Computed values

O-vacancy defect near the interface of an amorphous HfO2 film on amorphous In3GaZn2O8, 0.5 Å into the amorphous In3GaZn2O8 from interface 1, total charge 0, reaction: the O vacancy + H2 → 2 H on its cations by HISS (remark: one path at one site in one model; not checked against measurements) -> forward barrier 1.06 eV, reverse barrier 1.22 eV, reaction energy (final less initial state) -0.16 eV